| formula | symmetry | method | result |
|---|---|---|---|
| Ru3NbSc2 | Cmmm | r²SCAN | elastic constant C11 294 GPa; elastic constant C12 147 GPa; elastic constant C13 96.5 GPa; elastic constant C22 299 GPa; elastic constant C23 106 GPa; elastic constant C33 364 GPa |
| Ga2IrLa5 | Pbam | r²SCAN | elastic constant C44 26.9 GPa; elastic constant C55 23.1 GPa; elastic constant C66 18.0 GPa |
| FeBa3Sb2O6 | C2/m | r2SCAN+U | elastic constant C44 39.3 GPa; elastic constant C55 37.7 GPa; elastic constant C66 46.5 GPa; elastic constant C15 -2.7 GPa; elastic constant C25 12.1 GPa; elastic constant C35 -0.6 GPa |
| CaAg5 | F-43m | r²SCAN | elastic constant C11 101 GPa; elastic constant C12 64.5 GPa; elastic constant C44 28.4 GPa |
| Al2Ga2Ca2Sr | R-3m | r²SCAN | elastic constant C11 105 GPa; elastic constant C12 17.3 GPa; elastic constant C13 21.8 GPa; elastic constant C33 24.3 GPa; elastic constant C44 26.7 GPa; elastic constant C14 2.6 GPa |
| CdSbP | C2 | r2SCAN+rVV10 | elastic constant C11 78.4 GPa; elastic constant C12 33.3 GPa; elastic constant C13 27.3 GPa; elastic constant C22 78.8 GPa; elastic constant C23 9.1 GPa; elastic constant C33 85.0 GPa |
| AgPt3Y4 | Pm | r²SCAN | elastic constant C11 142 GPa; elastic constant C12 93.7 GPa; elastic constant C13 71.7 GPa; elastic constant C22 145 GPa; elastic constant C23 83.3 GPa; elastic constant C33 118 GPa |
| WTi5C6 | C2/m | r²SCAN | elastic constant C46 14.5 GPa |
| CoMnZrP2 | I-4m2 | r²SCAN | elastic constant C11 395 GPa; elastic constant C12 127 GPa; elastic constant C13 135 GPa; elastic constant C33 335 GPa; elastic constant C44 113 GPa; elastic constant C66 146 GPa |
| Er5S7 | C2/m | r²SCAN | elastic constant C44 28.4 GPa; elastic constant C55 44.2 GPa; elastic constant C66 62.8 GPa; elastic constant C15 -6.8 GPa; elastic constant C25 -2.3 GPa; elastic constant C35 1.4 GPa |
| Nd2MoO10Se2 | P-1 | r²SCAN | elastic constant C44 41.6 GPa; elastic constant C55 48.5 GPa; elastic constant C66 46.6 GPa; elastic constant C14 0.2 GPa; elastic constant C15 -5.8 GPa; elastic constant C16 12.9 GPa |
| rock-salt BiEr | - | r2SCAN+rVV10 | elastic constant C11 155 GPa; elastic constant C12 17.3 GPa; elastic constant C44 27.4 GPa |
| Sn2Se3S | Pm | r2SCAN+rVV10 | elastic constant C11 27.5 GPa; elastic constant C12 12.2 GPa; elastic constant C13 12.3 GPa; elastic constant C22 116 GPa; elastic constant C23 31.6 GPa; elastic constant C33 117 GPa |
| GaRh2Sc | Fm-3m | r²SCAN | elastic constant C11 299 GPa; elastic constant C12 123 GPa; elastic constant C44 91.6 GPa |
| BaV2O5 | Pmmn | r2SCAN+U | elastic constant C11 187 GPa; elastic constant C12 93.7 GPa; elastic constant C13 52.4 GPa; elastic constant C22 109 GPa; elastic constant C23 43.2 GPa; elastic constant C33 60.1 GPa |
| CsNaTiO3 | Cmcm | r²SCAN | elastic constant C44 28.3 GPa; elastic constant C55 9.7 GPa; elastic constant C66 20.5 GPa |
| Ni2La4N | C2/m | r²SCAN | elastic constant C44 17.1 GPa; elastic constant C55 25.7 GPa; elastic constant C66 14.3 GPa; elastic constant C15 -4.0 GPa; elastic constant C25 -9.5 GPa; elastic constant C35 2.3 GPa |
| PtPd2 | P-3m1 | r²SCAN | elastic constant C11 313 GPa; elastic constant C12 167 GPa; elastic constant C13 153 GPa; elastic constant C33 309 GPa; elastic constant C44 48.5 GPa; elastic constant C14 -22.8 GPa |
| DyN3O9 | P21/c | r2SCAN+rVV10 | elastic constant C44 8.7 GPa; elastic constant C55 11.3 GPa; elastic constant C66 16.7 GPa; elastic constant C15 -4.6 GPa; elastic constant C25 -3.6 GPa; elastic constant C35 -6.1 GPa |
| C30H28CuN8O6S2 | P-1 | r2SCAN+rVV10 | elastic constant C24 1.1 GPa; elastic constant C25 -0.6 GPa; elastic constant C26 1.3 GPa; elastic constant C34 0.5 GPa; elastic constant C35 -1.5 GPa; elastic constant C36 2.1 GPa |
| Ag2Sn3Se4 | C2/m | r2SCAN+rVV10 | elastic constant C11 67.2 GPa; elastic constant C12 41.8 GPa; elastic constant C13 30.5 GPa; elastic constant C22 80.1 GPa; elastic constant C23 24.7 GPa; elastic constant C33 55.1 GPa |
| La3CTe | P21/m | r2SCAN+rVV10 | elastic constant C44 25.2 GPa; elastic constant C55 14.0 GPa; elastic constant C66 44.2 GPa; elastic constant C15 1.5 GPa; elastic constant C25 -1.6 GPa; elastic constant C35 -2.2 GPa |
| AuAgMg2 | Fm-3m | r²SCAN | elastic constant C11 103 GPa; elastic constant C12 72.9 GPa; elastic constant C44 57.7 GPa |
| Cu2Y2Ge3 | Cmcm | r²SCAN | elastic constant C11 184 GPa; elastic constant C12 48.4 GPa; elastic constant C13 72.9 GPa; elastic constant C22 202 GPa; elastic constant C23 54.0 GPa; elastic constant C33 179 GPa |